aqueous [VOF2(HF)(H2O)2]⁺, distorted octahedral, singlet / B3LYP-D4/C-PCM with no outer waters / shortest V–F bond distance: 1.747 Å / maximum V–F bond length: 1.753 Å / bond length from V to HF: 2.504 Å / vanadium–oxo bond distance: 1.546 Å / min. V–water bond length: 2.007 Å / longest V–O(aqua) distance: 2.046 Å
[VF₃(H₂O)₃]⁻ dissolved in water, octahedral quartet, three unpaired electrons / B3LYP-D4/C-PCM with no outer waters / shortest V–F bond distance: 2.041 Å / maximum V–F bond length: 2.069 Å / min. V–water bond length: 2.233 Å / longest V–O(aqua) distance: 2.259 Å
[VOF₅]2− in water, octahedrally coordinated, singlet spin state / B3LYP-D4/C-PCM with no outer waters / shortest V–F bond distance: 1.851 Å / maximum V–F bond length: 2.023 Å / vanadium–oxo bond distance: 1.598 Å